At the r2SCAN+rVV10 level, Pm-3m NbO(100) on R3m NiS(11-20) shows a work of separation (WoS) of 3.13 J/m², a shortest distance across the interface of 2.37 Å and a V_CPD of -2.66 eV.

At the r2SCAN+rVV10 level, a film of PtSb(10-11) [P6_3/mmc] on MnO(100) [Fm-3m] (remark: this method failed a lab check: work of separation) shows a work of separation (WoS) of 1.20 J/m².

At the r2SCAN+rVV10 level, Pnma Sb2S3(100) on P42/mbc PdSe(001) shows a work of separation (WoS) of 0.529 J/m², a shortest distance across the interface of 2.37 Å and an interface dipole Δ of -0.709 eV.

At the r2SCAN+rVV10 level, a film of TiAl3(112) [I4/mmm] on Ni3B(011) [Pnma] shows a work of separation (WoS) of 4.37 J/m², a shortest distance across the interface of 2.28 Å and a V_CPD of -0.654 eV.

According to r2SCAN+rVV10, a film of Sn(100) [I4_1/amd] on LaLuO3(100) [Pnma] (remark: this method failed a lab check: work of separation) has a work of separation (WoS) of 0.949 J/m².

At the r2SCAN+rVV10 level, a film of Y3Ge5(011) [Fdd2] on GaAs(100) [F-43m] (remark: this method failed a lab check: work of separation) shows a work of separation (WoS) of 1.45 J/m².

According to r2SCAN+rVV10, Pm-3m HoMg(100) on Fm-3m YSb(100) has a work of separation (WoS) of 1.59 J/m², a shortest distance across the interface of 2.94 Å and a V_CPD of -1.03 eV.

At the r2SCAN+rVV10 level, a film of Ni2Si(101) [Pnma] on MoS2(0001) [R3m] (remark: this method failed a lab check: work of separation) shows a work of separation (WoS) of 1.12 J/m².